[rev-vdW-DF2 on r2SCAN+rVV10 geometries] a-GeSe2, reaction Ge-Se + HF → Ge-F + H-Se of one molecule with one Ge-Se bond, at one 2.4 Å bond picked for a low product, with the attacked Ge bonded to 4 Se, and the leaving Se to 2 Ge at an angle of 79° to the bond (remark: the same calculation in r2SCAN+rVV10 missed its lab check on reaction energies; a learned potential made the glass): reaction energy relative to the gas-phase molecule and the pristine glass (negative = exothermic) = -0.22 eV
[rev-vdW-DF2//r2SCAN+rVV10] chlorinated monoclinic HfO2(-111), with 9.2 Cl per nm², ligand transfer Cl* + Zn(C2H5)2 → C2H5* + ZnCl(C2H5), which hands C2H5 to a top Hf atom (originally bonded to 4 O and 3 Cl), 1.31 nm² cell (remark: not checked against measurements; includes the strain of a crowded layer): net reaction energy including product desorption, relative to the separated reactants, for the lowest-energy surface form found = 0.39 eV
[rev-vdW-DF2] elementary step Al(CH3)ClI* → Al(CH3)I* + Cl* on the Al/Cu-terminated θ-CuAl2(101) surface (remark: this method puts whole depositions too far uphill): reaction energy for separately adsorbed reactants and products = 0.05 eV
[r2SCAN+rVV10//rev-vdW-DF2] HCOOH* → HCO* + OH* on ruthenium(0001) with a preadsorbed chd layer of 1.3 molecules per nm², 1.59 nm² cell, chd: 1,3-cyclohexadiene (remark: not checked against measurements; an adsorbed state may be short-lived; the search may have missed a lower arrangement of the layer): reaction energy for separately adsorbed reactants and products = -0.69 eV
[r2SCAN on r2SCAN+rVV10 geometries] hydrogenated amorphous silicon carbonitride (SiCN:H) with 21% H (modelled as Si46N32C26H28), reaction Si-H + H2 → Si-H + H2 of one molecule with one Si-H bond, at one 1.46 Å bond picked as typical, with the attacked Si bonded to 1 H and 3 N, and the leaving H to 1 Si (remark: the same calculation in r2SCAN+rVV10 missed its lab check on reaction energies; the glass is a bond-switching model; this glass's gap and easiest reactions may be those of defects; an exchange, so it measures only a rearrangement of the glass): final-state energy relative to the free reactant molecule and pristine glass (by-product in the gas phase, negative if exoergic) = 0.00 eV
[rev-vdW-DF2] cyclo[CCH(O)CH2CH2CHCHCH2CH2]* + O* → cyclo[CCH(O)CH2CH2CCHCH2CH2]* + OH* on Ir(100) (remark: not checked against measurements): reaction energy for separately adsorbed reactants and products = -0.60 eV
[RPBE//rev-vdW-DF2] reaction WOCl4* + Si* → WOCl3* + SiCl* on Si-terminated tetragonal WSi2(112) precovered with 12.1 O per nm², 1.24 nm² cell (remark: this method puts whole depositions too far uphill; the surface itself rearranges; it may split as it lands; the layer rearranges into a higher form than its reference, and a lower one may exist; an adsorbed state may be short-lived; may include a further rebuilding of the surface): reaction energy for separately adsorbed reactants and products = 1.53 eV
[r2SCAN+rVV10//rev-vdW-DF2] reaction Hf(cyclo[CCHCHCHCH])(NH)Cl* → Hf(cyclo[CCHCHCHCH])(NH)* + Cl* on Hf/N-terminated HfN(100) (remark: this method puts whole depositions too far uphill): reaction energy for separately adsorbed reactants and products = 0.49 eV